## Mg9La2Ca in R-3m, No. 166
r2SCAN meta-GGA results
CIELAB lightness L*: 86
a*: 4
CIELAB b* (+ yellow, − blue): 1
CIE 1976 a,b chroma: 4

## Be8Na6O11 in P-1, No. 2
r2SCAN meta-GGA results
compression modulus: 74 GPa

## CsLuAgTe3 in Cmcm
r²SCAN+rVV10 results
occupied Lu 4f band center relative to the Fermi level: -4.65 eV
Te 5s electron count per atom (filled states): 1.8
occupied Te 5s band center relative to the Fermi level: -10.42 eV
Te 5p electron count per atom (filled states): 4.6
occupied Te 5p band center relative to the Fermi level: -1.71 eV

## Pt4Ni3Fe4 in Immm, No. 71
r2SCAN meta-GGA results
elastic shear modulus: 76.1 GPa
elastic modulus: 204 GPa
Poisson's ratio σ: 0.34
theoretical density: 13.7 g/cm³
bulk modulus −V(∂P/∂V): 212 GPa
Ranganathan–Ostoja-Starzewski anisotropy index: 1.2

## SnLiN in C2/m, No. 12
r²SCAN+rVV10 results
onset of interband transitions: 0.55 eV
solar absorptance of an opaque sample: 67 %
T_lum (film thickness 10 nm): 48 %
energy width ΔE of the hyperbolic window: 0.00 eV
interband ε2 averaged over 800–2500 nm: 4.9

## Sr6PN2Cl3 in C2/m, No. 12
r2SCAN meta-GGA results
r2SCAN Eg w/o SOC: 2.00 eV

## IrFe2Ti in P4/mmm, No. 123
r2SCAN meta-GGA results
interband imaginary permittivity ε″ at 0.5 eV: 57
interband imaginary permittivity ε″ at 0.75 eV: 47
interband imaginary permittivity ε″ at 1 eV: 37
interband imaginary permittivity ε″ at 1.25 eV: 37
interband imaginary permittivity ε″ at 1.5 eV: 35
interband imaginary permittivity ε″ at 2 eV: 32

## Ga8NiMg2 in P4/mmm, No. 123
r2SCAN meta-GGA results
absorption cross section per unit volume of a small sphere in water from 400 to 700 nm: 6.7 μm²/μm³
absorption cross section per unit volume of a small sphere in water from 700 to 1350 nm: 1.9 μm²/μm³